DFT results

With DFT (r2SCAN), we obtain for Ba₂Mg₃SnSb₃ (#164) a formation energy of -0.92 eV/atom.